Simulation summary

- H2O adsorbed on Ru(0001) with a precoverage of 2.9 CH2CHCH2 nm⁻², periodic surface cell of 1.02 square nanometres: optB88-vdW//rev-vdW-DF2 (remark: the same calculation in rev-vdW-DF2 missed its lab check on clean surfaces) adsorbate binding energy (negative = attractive) -0.44 eV
- MgO in Fm-3m, Li on Mg's site next to N on O's site, charge -1, spin 1/2, about C4v symmetry, nucleus: O with 6 Mg at 2.07 to 2.13 Å, 3.01 Å from the atom with the most spin, mean of 4 alike: DD-PBE0 on HSE06 geometries ¹⁷O hyperfine coupling (Axx + Ayy + Azz)/3 1.80 MHz, electron–nuclear dipolar coupling constant T for ¹⁷O (A∥ = A_iso + 2T) -0.13 MHz, ¹⁷O CQ 0.34 MHz, spin density integrated over the atom's Voronoi cell -0.002 electrons
- a C vacancy near the interface of SiO2 on 4H-SiC(1-100), 0.2 Å into the 4H-SiC from interface 2, at a site bonded to 1 O + 3 Si, Fermi level at the VBM of 4H-SiC, against graphite: r2SCAN (remark: one site in one model; the defect moves or rebonds away from this site; not checked against measurements) formation energy of the +2 charge state -2.11 eV
- o-hafnium(IV) oxide in Pca2_1, La at the Hf position paired with Zr at the Hf position, charge 0, spin 1/2, about C1 symmetry, nucleus: La with 8 O at 2.29 to 2.97 Å, part of the defect, 2.32 Å from the atom with the most spin: r²SCAN on HSE06 geometries (remark: a lower, rearranged state exists; the electron may be partly the host's own) spin density integrated over the atom's Voronoi cell 0.033 electrons
- wurtzite aluminium nitride, Ru at the Al position, charge +2, spin 1/2, about Cs symmetry, nucleus: Ru with 4 N at 1.86 to 1.96 Å, part of the defect and with the most spin: HSE06 (remark: not checked against measurements) ¹⁰¹Ru nuclear quadrupole coupling constant e²qQ/h 182 MHz, electric field gradient asymmetry parameter 0.03
- α-cristobalite SiO2(101) with 4.9 single silanols per nm², C atom (in C4H10AlO3; bonded to 2 H, O and C) of the adsorbed product of the step O-AlEt2* + O3 → O-AlEt(CH2CH2-OOOH)* (earlier: AlEt3 monomer binds at O-H and loses Et as C2H6), coverage 0.61 per nm²: HSE06 ΔSCF on r²SCAN+rVV10 geometries (remark: not checked against measurements; the product may have lower forms) C 1s chemical shift ΔEb against C with 3 H and one C as neighbours in a free triethylaluminium (TEAl) molecule 1.32 eV
- amorphous Ga-Zn oxide (Ga:Zn = 5:1), O atom (of a hydroxyl; neighbours Ga at 1.89 Å (which has 4 O), Ga at 1.89 Å (4 O); H at 0.973 Å; 0.97 Å from the defect) at interstitial H (charge +1; as a hydroxyl; nearest metals Ga at 2.4 Å, Ga at 2.4 Å, Ga at 2.8 Å, Ga at 3.0 Å and Ga at 3.1 Å), 1 eV broadening, energy scale calibrated to ZnO's measured peak: LAK with a full core hole on r²SCAN geometries (remark: not checked against measurements; a learned potential made the glass) O K-edge XAS cross section at the maximum of the sole peak 1.93 Mb
- Si(111):Cl (1 Cl per top Si) after Cl → F exchange at 5.2 sites/nm², recoil ejection of SiF from the surface, COM kick to SiF along the outward normal, 3 Si-Si bonds to slab, group's Si at depth 2.06 Å from topmost atom, A_cell = 1.15 nm², T = 0 K: r2SCAN (remark: this method missed its lab check on differences between elements' cohesive energies) E_removal (neutral SiF to infinite separation, unrelaxed) 6.13 eV
- amorphous In-Ga-Zn-O (In:Ga:Zn = 2:3:1), Ga atom (bonded to 4 O; 2.30 Å from the defect) at interstitial H (charge -1; as a hydroxyl; nearest metals Ga at 2.3 Å, In at 2.8 Å, In at 2.8 Å, In at 2.9 Å and Ga at 2.9 Å): LAK on r²SCAN geometries (remark: such values missed their lab check; a learned potential made the glass; metals trap two of the electrons, and in HSE06 such forms are almost never as stable as charge +1; includes a lasting rearrangement of the glass) gallium-71 quadrupolar coupling C_Q -14.9 MHz
- Zn-on-Hf substitutional defect near the amorphous HfO2/amorphous InGa3Zn2O8 heterointerface, 0.9 Å deep in the a-HfO2 layer measured from interface 2, bonded to 6 O: HSE06 (remark: one site in one model; the glass itself may hold the carrier; includes a wider rearrangement of the stack; involves a charge at which the stack's own anions bond to each other; not converged with the cell's size; this method missed its lab check; includes rebonding) offset ΔQ of the potential energy minima in the configuration coordinate diagram, +2/0 21.1 amu^½ Å
- hafnium(IV) silicate (HfSiO4) in I4_1/amd, Al at the Si position paired with N at the O position, charge +1, spin 1/2, about C1 symmetry, nucleus: N with 1 O at 1.43 Å, 1 Al at 1.94 Å and 1 Hf at 2.15 Å, part of the defect and with the most spin: r²SCAN on HSE06 geometries (remark: this charge is never the stable one) CQ(¹⁴N) -7.72 MHz, spin density integrated over the atom's Voronoi cell 0.813 electrons
- a-InGaZnO4 cooled at a rate of 3 × 10¹² K/s, O atom (bonded to 1 In, 1 Ga and 2 Zn; 2.91 Å from the defect) at an O vacancy (charge +2; the missing O was bonded to 2 In, 1 Ga and 1 Zn; nearest metals Zn at 2.3 Å, Ga at 2.3 Å, In at 2.4 Å, In at 2.4 Å and Zn at 3.7 Å): r2SCAN (remark: such values missed their lab check; a learned potential made the glass) ¹⁷O quadrupolar coupling constant C_Q -2.48 MHz, quadrupolar asymmetry parameter ηQ 0.66
- the reaction Ni(tmeda)Cl2* → Ni(tmeda)Cl* + Cl* on Ni/Si-terminated NiSi(111) precovered with 2.6 H per nm², 1.54 nm² cell, tmeda: tetramethylethylenediamine: harmonic transition-state theory on rev-vdW-DF2 (remark: this method missed its lab check on clean surfaces' barriers; any barrier to entering the layer is left out; may be too fast, as any rise to the separated fragments isn't counted) log10 of the probability of reaction per impinging gas molecule at 300 °C, provided the layer does not block it 0.0
- Ni2Al3 in P-3m1, vacancy-mediated migration of Ta, on the Al sublattice, in a pair with one Al vacancy: PBEsol on r²SCAN geometries (remark: not checked against measurements; activation energies built on it missed their lab check) activation energy for migration within the (001) plane 0.87 eV, upper bound on the barrier to 3D long-range migration, Em 1.04 eV, maximum saddle-point energy of the dopant-moving jumps, with the lowest dopant–vacancy pair as zero 0.87 eV
- amorphous In-Ga-Zn-O (In:Ga:Zn = 1:3:6), O atom (bonded to 4 Zn; 2.70 Å from the defect) at interstitial H (charge -1; as H on metal; nearest metals Zn at 1.7 Å, Zn at 1.7 Å, Zn at 3.1 Å, Zn at 3.1 Å and Zn at 3.3 Å): LAK on r²SCAN geometries (remark: such values missed their lab check; a learned potential made the glass; usually not the lowest form at this charge) ¹⁷O quadrupolar coupling constant C_Q 2.26 MHz
- reaction 5 Ti(CH3)2Cp2(g) + 13 SiH3N(CH3)2(g) → Ti5Si3(s) + 10 cyclo[CH(SiH3)CHCHCHCH](g) + 13 CH3NCH2(g) + 5 C2H4(g) + 16 H2(g): ωB97M(2) with measured sublimation enthalpies and rev-vdW-DF2's formation energy of the solid (remark: the same calculation in ωB97M-V missed its lab check) 298 K reaction enthalpy 25.33 eV